First-principles data

r2SCAN meta-GGA predicts that hexagonal BaPtO3 (space group No. 186) (remark: without LO-TO splitting) has a highest Γ-point phonon frequency of 624 cm^-1. r2SCAN meta-GGA predicts that orthorhombic CaZrO3 (remark: without LO-TO splitting) has a highest Γ-point phonon frequency of 770 cm^-1. r2SCAN meta-GGA predicts that orthorhombic MgPd3O6 (space group No. 65) (remark: without LO-TO splitting) has a highest Γ-point phonon frequency of 729 cm^-1. r2SCAN+U predicts that monoclinic FeMoF5 (space group No. 15) (remark: has imaginary modes; without LO-TO splitting) has a highest Γ-point phonon frequency of 630 cm^-1. r2SCAN meta-GGA gives D03 Fe3Ga (remark: has imaginary modes; without LO-TO splitting) a highest Γ-point phonon frequency of 290 cm^-1. r2SCAN+U gives monoclinic SrV4O10 (space group No. 8) (remark: without LO-TO splitting) a highest Γ-point phonon frequency of 1024 cm^-1. r2SCAN meta-GGA gives tetragonal YCo4B4 (space group No. 137) (remark: without LO-TO splitting) a highest Γ-point phonon frequency of 819 cm^-1. r2SCAN meta-GGA gives CuInCr4Se8 (space group F-43m) (remark: without LO-TO splitting) a highest Γ-point phonon frequency of 292 cm^-1. r2SCAN meta-GGA gives MgHf(SO4)3 (space group R3c) (remark: has imaginary modes; without LO-TO splitting) a highest Γ-point phonon frequency of 1381 cm^-1. r2SCAN meta-GGA gives tetragonal ErCu2Ge2 (space group No. 139) (remark: without LO-TO splitting) a highest Γ-point phonon frequency of 276 cm^-1. r2SCAN+U predicts that tetragonal FePdO4 (space group No. 109) (remark: without LO-TO splitting) has a highest Γ-point phonon frequency of 700 cm^-1. r2SCAN+U gives VPO4 (space group Pnma) (remark: without LO-TO splitting) a highest Γ-point phonon frequency of 1258 cm^-1.